Computed values

At the r2SCAN+U+rVV10 level, Cu5O6 (C2/m) shows a net magnetization of 0.00 μB/atom.
At the HSE06 level, NbNa2I6 (R-3) shows a calculated bandgap energy of 1.09 eV.
At the r2SCAN level, a (112)-oriented surface of Ti3Ge (Cmcm) shows a surface energy γ of 1.96 J/m².
According to r2SCAN+rVV10, Ga3LiAs2Te2 (F-43m) has a Wulff-averaged surface energy of 0.47 J/m², an area fraction of the dominant facet family in the Wulff shape of 100 %, a flatness of the equilibrium crystal shape of 1, a crystal elongation from the Wulff construction of 1, a Wadell sphericity of the Wulff polyhedron of 0.90 and a formation energy at a particle size of 5 nm of -0.383 eV per atom.
At the r2SCAN+D4 level, SbSeCl (P-3) (no spin) shows a theoretical density of 4.53 g/cm3.
According to r2SCAN, Ga3Ni20B6 (Fm-3m) has an E_form of -0.32 eV per atom.
According to r2SCAN, TaSi2 (I4/mmm) has an E_form of -0.38 eV per atom. When TaSi2 (P6222) is measured, the formation enthalpy is -28 kcal/mol (298 K).
At the r2SCAN level, MgNaP (P4/nmm) shows a bulk modulus of 41 GPa.
According to r2SCAN, a (100)-oriented surface of Al6Mg8Sr2KCsSi2N16 (P2/m) (remark: may be polar) has a surface energy γ of 1.33 J/m².
According to r2SCAN, interstitial He in Lu2ReRu3 (P63/mmc) has a change in total magnetization of the cell upon insertion of one He atom of 0.00 μ_B.
At the r2SCAN level, Ti6N5 (P63/mcm) shows a bulk modulus of 240 GPa.
According to r2SCAN+rVV10, AlBe2CuTe4 (Pmn2_1) has a V/N of 24.7 Å³/atom.
According to r2SCAN+rVV10, K6YZr4Se10 (P-1) has a V/N of 27.5 Å³/atom.
At the r2SCAN level, K2Sc6Se6S3 (P-31m) shows an E_form of -1.98 eV per atom.
According to r2SCAN, CaMo2S3 (P-1) has an E_form of -1.23 eV per atom.
According to r2SCAN, a (001)-oriented surface of Cu2Y2O5 (Pna2_1) has a surface energy γ of 1.07 J/m².
At the r2SCAN level, WFeN2 (P6_3mc) shows a theoretical density of 11.34 g/cm3, a formation energy ΔE_cp relative to the most competing phases of 32 meV/atom, an E_coh of 5.95 eV per atom and a total DOS at the Fermi energy of 0.09 per eV per atom.
At the r2SCAN level, IrHfAs (Pnma) shows a V/N of 16.3 Å³/atom.
At the r2SCAN level, WHf3N6 (Ia-3) shows a net magnetization of 0.00 μB/atom.
According to r2SCAN+rVV10, InAlO2 (R-3m) has a bulk modulus of 172 GPa.
At the RPBE level, a (0001)-oriented surface of Ir8Na9O24 (R-3) (remark: relaxed again to a volume 9% larger than its try's) shows an E_ad of O using RPBE of 3.07 eV, an OOH adsorption energy (RPBE) of 4.30 eV and a RPBE adsorption energy of O relative to that of OOH of -1.23 eV.
According to r2SCAN, VCuNa2O4 (Pc) has a net magnetization of 0.00 μB/atom.
According to RPBE, the (121) surface of NiPd4 (I4/m) (slab: large) has an E_ad of H using RPBE of -0.37 eV, an E_ad of O using RPBE of 1.02 eV and a DFT-RPBE ΔΔE_ads(H − O) of -1.39 eV.
According to r2SCAN+U+rVV10, andradite (Fe2Ca3Si3O12) has a highest magnetic moment on any atom of 4.06 μ_B, a saturation magnetization of 0.00 T and an energy gain of the FM state over the most stable alternative spin configuration of -7 meV per magnetic atom.
According to HSE06, Ti2ZnO4F2 (C2) has a calculated smallest direct gap of 4.96 eV.
According to HSEsol, TiAl7Ba16GeSb7S40 (Cm) has a calculated bandgap energy of 2.02 eV.
According to r2SCAN+rVV10, Ba6Hf3S13 (P2) has a net magnetization of 0.00 μB/atom.
At the r2SCAN+rVV10 level, GaSr4KAs2Te3 (P2_1/c) shows an E_form of -1.45 eV per atom.
At the RPBE level, a (001)-oriented surface of Zr3Si2As4 (Pmm2) (slab: large) shows an E_ad of H using RPBE of -0.25 eV.
At the r2SCAN level, PdNb (Pnma) shows a bulk modulus of 190 GPa.
According to PBEsol against the same mixture relaxed again, Bi7BeCuPd15 (P1) (compare: mixture) has a PBEsol energy relative to the mixture of competing phases of 65 meV/atom.
At the r2SCAN level, Zr2RhB6 (Pbam) shows a bulk modulus of 253 GPa.